AsTeSe (space group C2/m), (11-2) surface, ending in AsTeSe over AsTeSe, from the bulk band edges by r2SCAN+rVV10 -> conduction band minimum below the vacuum level 4.5 eV
C24H22Na2O12P4(001) slab (space group P-1, No. 2), Na-terminated, with O beneath, from the bulk band edges by r2SCAN+rVV10 -> conduction band minimum below the vacuum level 2.6 eV
Mn2SnS4(010) slab (space group Cmmm, No. 65), Mn2S2-terminated, with SnS2 beneath, from the bulk band edges by HSE06 -> conduction band minimum below the vacuum level 4.6 eV
Ag3CuIn4Te8(001) slab (space group P-4, No. 81), terminated by a half-occupied layer of Te, with AgIn, 2 Te, AgIn, 2 Te and CuIn beneath, from the bulk band edges by r2SCAN+rVV10 -> conduction band minimum below the vacuum level 4.1 eV
ZnTeF6(11-20) slab (space group R-3, No. 148), terminated by 2 F, with F beneath, from the bulk band edges by r²SCAN -> conduction band minimum below the vacuum level 3.5 eV
NdN(210) slab (space group Fm-3m, No. 225), NdN-terminated, with NdN beneath, from the bulk band edges by r²SCAN (remark: 4f levels left out) -> conduction band minimum below the vacuum level 3.0 eV
Ag2FeSnSe4 (space group Pmn21), (100) surface, ending in half a plane of Ag2Se2 over FeSnSe2, from the bulk band edges by HSE06 -> conduction band minimum below the vacuum level 5.0 eV
Ag2CdZn3Ga2S8(010) slab (space group P1, No. 1), S-terminated, with Ag beneath, from the bulk band edges by HSE06 -> conduction band minimum below the vacuum level 4.0 eV
CaCN2 (space group Pnma), (010) surface, ending in CaCN2 over CaCN2, from the bulk band edges by r²SCAN -> conduction band minimum below the vacuum level 0.4 eV
AgCd2InSe4(101) slab (space group I-42m, No. 121), terminated by a half-occupied layer of Ag, with Se beneath, from the bulk band edges by r2SCAN+rVV10 -> conduction band minimum below the vacuum level 5.1 eV
BaGaAlTe4 (space group P4/nbm), (210) surface, ending in BaTe (out of BaGaAlTe2) over Te, GaAlTe (out of BaGaAlTe2) and Te, from the bulk band edges by r2SCAN+rVV10 -> conduction band minimum below the vacuum level 3.2 eV
Li4P2O8·4H2O(001) slab (space group P21/c, No. 14), terminated by H (out of OH), with O (out of OH), O, H, H, H, O, PO, LiO, O, 2 Li, O, LiO, PO, O, H, H, H, O, OH, OH and O beneath, from the bulk band edges by r²SCAN -> conduction band minimum below the vacuum level 2.1 eV
BaPtTeO6(11-22) slab (space group P312, No. 149), O-terminated, with 2 O beneath, from the bulk band edges by r²SCAN -> conduction band minimum below the vacuum level 3.6 eV
In3GaSb4(101) slab (space group I-42m, No. 121), terminated by a half-occupied layer of In, with Sb beneath, from the bulk band edges by r2SCAN+rVV10 -> conduction band minimum below the vacuum level 4.4 eV
ScSiSe3 (space group R-3), (0001) surface, ending in 3 Se over Si, from the bulk band edges by r2SCAN+rVV10 -> conduction band minimum below the vacuum level 4.9 eV
Ba2SrTi3O9(110) slab (space group Cmm2, No. 35), terminated by a half-occupied layer of SrO, with TiO2 beneath, from the bulk band edges by HSE06 -> conduction band minimum below the vacuum level 3.0 eV
LaY2TaO7(011) slab (space group Cmcm, No. 63), O-terminated, with 2 O beneath, from the bulk band edges by HSE06 -> conduction band minimum below the vacuum level 1.7 eV
Ba3Hf2O7(001) slab (space group I4/mmm, No. 139), O-terminated, with Ba beneath, from the bulk band edges by HSE06 -> conduction band minimum below the vacuum level -0.5 eV
Ag2HgGeTe2Se2(100) slab (space group C2, No. 5), Ag-terminated, with Te beneath, from the bulk band edges by HSE06 -> conduction band minimum below the vacuum level 4.6 eV
Li4Ca2MgSi2N6(001) slab (space group C2/m, No. 12), Li2Si-terminated, with N beneath, from the bulk band edges by r²SCAN -> conduction band minimum below the vacuum level -0.2 eV
TiMnIrGe(110) slab (space group F-43m, No. 216), TiMnIrGe-terminated, with TiMnIrGe beneath, from the bulk band edges by HSE06 -> conduction band minimum below the vacuum level 3.0 eV
Y4CrOS6 (space group Pmn21), (010) surface, ending in 2 S over Y and YO, from the bulk band edges by HSE06 -> conduction band minimum below the vacuum level 3.4 eV
Mg3HgSe4(100) slab (space group P-43m, No. 215), terminated by Hg (out of MgHg), with 2 Se beneath, from the bulk band edges by HSE06 -> conduction band minimum below the vacuum level 4.2 eV
anti-K2NiF4-type Ca4Bi2O(107) slab, terminated by a half-occupied layer of CaBi2, with Ca beneath, from the bulk band edges by HSE06 -> conduction band minimum below the vacuum level 2.3 eV
Sr2Ti6O13(100) slab (space group C2/m, No. 12), O-terminated, with Sr beneath, from the bulk band edges by r2SCAN+U -> conduction band minimum below the vacuum level 3.5 eV
Cu2Ga2Te3S(110) slab (space group C2, No. 5), Te-terminated, with Ga beneath, from the bulk band edges by HSE06 -> conduction band minimum below the vacuum level 3.8 eV
ZnO (space group P63mc), (10-10) surface, ending in ZnO over ZnO, from the bulk band edges by HSE06 -> conduction band minimum below the vacuum level 4.5 eV; vs measured: ZnO (wurtzite, P63mc): electron affinity = 4.35 eV
Sr2Ca(BO3)2(20-1) slab (space group C2/m, No. 12), O-terminated, with B beneath, from the bulk band edges by HSE06 -> conduction band minimum below the vacuum level 0.9 eV
ZnTiN2(010) slab (space group Pna21, No. 33), ZnTiN2-terminated, with ZnTiN2, pattern: 1 of 2 that end so beneath, from the bulk band edges by r²SCAN -> conduction band minimum below the vacuum level 2.1 eV
BeP2(101) slab (space group P41212, No. 92), BeP-terminated, with P beneath, from the bulk band edges by HSE06 -> conduction band minimum below the vacuum level 4.0 eV
Na2ZrGe2O7(011) slab (space group P-1, No. 2), O-terminated, with Zr beneath, from the bulk band edges by HSE06 -> conduction band minimum below the vacuum level 1.2 eV
γ-SeO2 (space group Pmc21), (010) surface, ending in half a plane of O over Se (out of SeO), O (out of SeO), O, half a plane of O and Se, from the bulk band edges by r2SCAN+rVV10 -> conduction band minimum below the vacuum level 4.1 eV